Simulation summary

Na3AgMgTeO6 (C2) / r2SCAN / average volume per atom 11.8 Å³ per atom
GaAsHI (P3m1) / r2SCAN+rVV10 / enthalpy of formation -0.27 eV atom⁻¹
Li4ON2 (Imm2) / isotropic Eliashberg theory in r2SCAN / isotropic Eliashberg T_c (r2SCAN) 0.0 K
PtVO4 (Cmmm), pair: Pt V / a learned potential, in random cells that it relaxed and DFT didn't / ordering energy from a machine-learning potential, with cells relaxed by the potential rather than by DFT 6 meV/atom
Ca3Ga4C6 (P6/mmm) / r2SCAN / magnetic moment 0.00 Bohr magnetons per atom
AgP2 (P2_1/c) / r2SCAN+rVV10 / magnetic moment 0.00 Bohr magnetons per atom
Ta2PdSe6 (C2/m) / r2SCAN+rVV10 / incompressibility 42 GPa
stibioclaudetite (SbAsO3) (P21/c) / HSE06 / computed VBM–CBM gap 4.50 eV
BiTaS2 (P63/mmc) / r2SCAN / root-mean-square band velocity at E_F 6.97 10⁵ m/s / intraband plasma frequency for a-axis polarisation 6.07 eV / plasma energy along the b direction 6.07 eV / plasma energy along the c direction 3.82 eV
LuSnSe (P4/nmm) / r2SCAN / intermediate-to-maximum principal plasma frequency ratio 1 / flat-surface solar absorptance 50 % / T_vis (daylight, 10 nm thick film) 59 % / localised surface plasmon Q factor (−ε_1/ε_2) for 633 nm light 0.00 / 633 nm reflectivity 51 % / variation of reflectance R with polarisation at 633 nm 25 points
TlIn2S4 (Fd-3m) / r2SCAN / incompressibility 59 GPa
MnNi4Al2Ge (R-3m), (01-18) facet / r2SCAN / γ_surf 1.47 J m⁻²
BaMg2Cd4 (Pnma) / r2SCAN / volumetric mass density 5.90 g/cc / E_hull (compound itself excluded from the hull) 36 meV/atom / E_coh 1.61 eV atom⁻¹ / density of states at the Fermi level 0.37 per eV per atom
Ag2Mg2CdSe4 (R-3m) / r2SCAN+rVV10 / incompressibility 70 GPa
wurtzite ZnO, temperature: 300 / HSE06 / maximum directional lattice thermal conductivity κ_lat at T = 300 K (BTE with HSE06 force constants) 58.83 W/mK / κ_L,avg (300 K, isotopically pure, BTE, HSE06) 63.03 W/mK / fractional four-phonon scattering rate Γ_4/Γ_tot of heat-carrying phonons at 300 K from the HSE06 Boltzmann transport equation (BTE) 11.8 % / κ-weighted median phonon MFP (HSE06, BTE, 300 K) 191.0 nm / κ_ph(300 K) along a from HSE06 Boltzmann transport calculations 55.79 W/mK / lattice thermal conductivity κ_b at 300 K from HSE06 BTE calculations 55.79 W/mK [measured: thermal conductivity = 60 W/(m K) (wurtzite, in the basal plane)]
Ga2Te5 (Cmc21) / r2SCAN+rVV10 / average volume per atom 32.4 Å³ per atom